Within RPBE, a single Mn adatom at an A step (with a square microfacet) of Ti(0001) (remark: the same calculation in r2SCAN+rVV10 missed its lab check on barriers; the adatom is metastable, as it's lower once it enters or rearranges the surface; it may sink or react before it hops; functionals disagree on its spin) is found to have a ledge diffusion barrier, hopping at the foot of the step of 0.308 eV, a step-descent barrier by hopping, from the upper step edge of 0.486 eV and a downhill exchange barrier at the step, from the upper edge of 0.458 eV.